Calculated properties

As4Cl2Cu4La5O4 (space group I4/mmm), r2SCAN structure; r2SCAN + Boltzmann transport with a constant mean free path (remark: not checked against measurements); transverse orbital magnetoresistance Δρ/ρ at Bλ = 100 T nm (averaged over three axes) 4.6 %; transverse orbital magnetoresistance Δρ/ρ at Bλ = 1000 T nm (averaged over three axes) 160 %; ordinary (orbital) longitudinal magnetoresistance averaged over three axes at a field–mean-free-path product of 100 T nm 3.5 %; ordinary (orbital) longitudinal magnetoresistance averaged over three axes at a field–mean-free-path product of 1000 T nm 25 %